DFT results

* Mn2Fe2AlB4 in Immm: r2SCAN E_f -0.36 eV per atom
* NaOH·2H2O in Cm: r²SCAN+rVV10 E_f -1.21 eV per atom
* Sr2MnMoO6 in P21/c: r²SCAN+U theoretical density 5.46 g/cm³, decomposition energy (negative if stable) -14 meV per atom; vs experiment: Sr2MnMoO6 ((NH4)3FeF6 type, Fm-3m): density = 5.516 g/cm³ (X-ray density)
* trigonal CrI₂ in No. 162: r²SCAN+rVV10 E_f -0.53 eV per atom; vs experiment: CrI2 (phase not stated): formation enthalpy = -0.5465 eV/atom (298 K)